Computed values

compound  symmetry  system  theory  remark  result
monoclinic Ag$_2$CdSnSeS$_3$  Cm, monoclinic  -  r2SCAN+rVV10 and r2SCAN  signs depend on the cell's orientation  piezoelectric stress coefficient (e11) 0.04 C/m²; piezoelectric stress coefficient (e12) 0.06 C/m²; piezoelectric stress coefficient (e13) 0.03 C/m²; piezoelectric stress coefficient (e15) 0.31 C/m²; piezoelectric stress coefficient (e24) -0.32 C/m²; piezoelectric stress coefficient (e26) -0.02 C/m²
orthorhombic SrAg$_2$SnSe$_4$  I222, orthorhombic  electrons in the conduction band  r2SCAN + spin-orbit coupling  The undoped crystal's own electrons and holes change the coefficient by 10 μV/K or more up to 10¹⁹ per cm³ at 600 K and up to 10¹⁹ at 900 K, and the second set's often at heavier doping and lower temperature too. Those values hang on the gap, and on giving electrons and holes the same relaxation time. r2SCAN usually makes a gap too narrow. HSE06 gives these bands a gap of 0.62 eV  Seebeck coefficient at 900 K (doping 1e+18 per cm³) -7 μV/K; Seebeck coefficient at 900 K (doping 1e+19 per cm³) -122 μV/K; Seebeck coefficient at 900 K (doping 1e+20 per cm³) -166 μV/K; Seebeck coefficient at 900 K (doping 1e+21 per cm³) -96 μV/K